Simulation summary

* antipolar Pbca HfO2 (201) slab in vacuum (5 cation layers), indexed on a 10.0 × 5.2 × 5.0 Å cell, bare: r2SCAN+rVV10 (remark: not checked against measurements; it may have no barrier to the lower form; only metastable) ECN of cation layer 1 from the higher-vacuum-level face 5.3, ECN of cation layer 2 from the higher-vacuum-level face 6.4, ECN of cation layer 3 from the higher-vacuum-level face 6.8, ECN of cation layer 4 from the higher-vacuum-level face 6.5, ECN of cation layer 5 from the higher-vacuum-level face 4.9
* free-standing (010) slab of monoclinic (P21/c) Hf0.5Zr0.5O2 with 6 cation layers, Hf and Zr in alternate planes, with 1 × (O replaced by 2 Cl) on each face per 27 Å² cell: r2SCAN+rVV10 (remark: not checked against measurements) ECN of cation layer 1 from the higher-vacuum-level face 6.0, ECN of cation layer 2 from the higher-vacuum-level face 6.7, ECN of cation layer 3 from the higher-vacuum-level face 6.8, ECN of cation layer 4 from the higher-vacuum-level face 6.7, ECN of cation layer 5 from the higher-vacuum-level face 6.7, ECN of cation layer 6 from the higher-vacuum-level face 5.4